Calculated properties

crystal & symmetry & case & functional & remark & result \\
\hline
CBr4 & I-42m & at 1 GPa & rVV10 & - & hole mass (harmonic mean over directions) 1.138 m_e \\
ordered Ba₀.₅Sr₀.₅Cl₂ & P4/mmm & +1.6% equibiaxial strain in (110) & mBJ & - & hole mass (harmonic mean over directions) 1.450 m_e \\
Cu₂BaO₂ & I4₁/amd & - & optB88-vdW & - & hole mass (harmonic mean over directions) 0.919 m_e \\
ZrHf₂Ba₂O₈ & C2/m & - & GGA-PBEsol & doubtful & hole mass (harmonic mean over directions) 2.868 m_e \\
WCdN₂ & P6₃/mmc & at the lattice parameters of ZnWN₂ & GGA-PBEsol & - & hole mass (harmonic mean over directions) 0.781 m_e; shear modulus (Hill average) 163.3 GPa; Young's modulus (Hill average) 438.2 GPa; elastic constant C11 680.4 GPa; elastic constant C12 351.0 GPa \\
AlHgBr₄ & P-1 & - & r2SCAN+D3(BJ) & - & hole mass (harmonic mean over directions) 1.209 m_e \\
Ga₄BP₅ & I-4m2 & - & SCAN+rVV10 & - & hole mass (harmonic mean over directions) 0.238 m_e \\
C₆H₁₀N₄O & P-1 & at 1 gigapascals & r2SCAN+rVV10 & doubtful & hole mass (harmonic mean over directions) 4.359 m_e \\
AgRbC₂N₂ & R-3m & - & TASK & - & hole mass (harmonic mean over directions) 4.734 m_e; median energy of the optical transitions 10.57 eV \\
Au2HgGeTe2S2 & C2 & - & r²SCAN & - & hole mass (harmonic mean over directions) 0.559 m_e \\
Cu₂TlCsF₄ & I222 & - & r²SCAN & - & hole mass (harmonic mean over directions) 2.074 m_e \\
Pb2ScBiO6 & R-3 & -0.75% uniaxial strain along [0001] & HSE & doubtful & hole mass (harmonic mean over directions) 1.138 m_e \\
Ga₄B₃P₇ & Imm2 & - & GGA-PBEsol & - & hole mass (harmonic mean over directions) 0.252 m_e \\
CH₃Br & P2₁/c & - & rVV10 & doubtful & hole mass (harmonic mean over directions) 2.976 m_e \\
tetragonal BiOBr & P4/nmm & -3% equibiaxial strain in (001) & r2SCAN+D3(BJ) & - & hole mass (harmonic mean over directions) 1.011 m_e; median energy of the optical transitions 6.130 eV; energy relative to the unstrained cell 19.04 meV/atom; mean in-plane stress, positive in tension -4.902 GPa \\
Al₂Te₃ & I4₁md & - & GGA-PBEsol & - & hole mass (harmonic mean over directions) 0.372 m_e; median energy of the optical transitions 4.432 eV \\
NbBiSn₂O₆ & R3 & +4.5% strain along the [11-20] axis, no transverse cell relaxation & rev-vdW-DF2 & - & hole mass (harmonic mean over directions) 0.725 m_e; energy relative to the unstrained cell 13.58 meV/atom; uniaxial stress, positive in tension 5.627 GPa \\
ZrAu₃NaTe₄ & P-42m & -1.2% equibiaxial strain in (100) & DFT-LDA & - & hole mass (harmonic mean over directions) 0.576 m_e \\
SiI₃At & Pmn2₁ & at 6 gigapascals & revTPSS & - & hole mass (harmonic mean over directions) 0.605 m_e \\
C₁₀H₆Cl₂N₂S₂ & P-1 & - & HSE06+D3 & doubtful & hole mass (harmonic mean over directions) 6.944 m_e \\
C₈H₆S₂ & P2₁/c & ε_[001] = -0.75%, uniaxial & rVV10 & - & hole mass (harmonic mean over directions) 4.064 m_e; energy relative to the unstrained cell -0.023 meV/atom; uniaxial stress, positive in tension 0.022 GPa \\
Hf2TiSiO8 & P2/m & at 6 GPa & r²SCAN & - & hole mass (harmonic mean over directions) 1.813 m_e \\
RuTiO₃ & R3c & - & r²SCAN & - & hole mass (harmonic mean over directions) 1.104 m_e \\
C₄H₆AuF₆N₂P & Pa-3 & ε_[110] = +1%, uniaxial & rVV10 & doubtful & hole mass (harmonic mean over directions) 4.930 m_e \\
SnZnTl₂Se₄ & I-42m & - & GGA-PBEsol & doubtful: the gap is so narrow that the bands may be inverted & hole mass (harmonic mean over directions) 0.433 m_e \\
ordered Cd₀.₅Hg₀.₂₅Zn₀.₂₅Te & Pm & - & GGA-PBEsol & - & hole mass (harmonic mean over directions) 0.092 m_e \\
Ca2HgO2Br2 & C2/m & - & MS2 & - & hole mass (harmonic mean over directions) 1.165 m_e \\
NaHSe & P21/m & +0.75% shear strain between [001] and [010] & r²SCAN & doubtful & hole mass (harmonic mean over directions) 0.712 m_e \\
Na₃BrI₂ & P1 & P1 atomic arrangement with 50% mixed pairs & PBEsol+D3(BJ) & doubtful & hole mass (harmonic mean over directions) 1.372 m_e \\
Pb₃S₂Te & C2/c & - & GGA-PBEsol & - & hole mass (harmonic mean over directions) 0.116 m_e \\
InNiGaF6 & P312 & - & HISS & - & hole mass (harmonic mean over directions) 1.626 m_e; shear modulus (Hill average) 14.86 GPa; Young's modulus (Hill average) 39.70 GPa; largest spin moment on one atom 1.816 μB; Poisson's ratio (Hill average) 0.336; longitudinal speed of sound in a polycrystal 3.830 km/s \\
ordered BeSiP₁.₅As₀.₅ & P1 & P1 atomic arrangement with 58% mixed pairs & r²SCAN & - & hole mass (harmonic mean over directions) 0.323 m_e; energy relative to the C2 order 42.46 meV/atom \\